Simulation summary

formula & symmetry & case & functional & remark & result \\
\hline
RhCu$_5$ & - & film, in (010) orientation,, about 7 Å thick, with Ag for the outermost Cu & r²SCAN & - & density of states within about 0.2 eV of the Fermi energy 0.458 states/eV per atom \\
tetragonal BaRhIrSn$_2$ & P4/nmm & - & r²SCAN-L & doubtful: it includes the strain energy of another functional's geometry & heat of formation -0.6 eV atom⁻¹ \\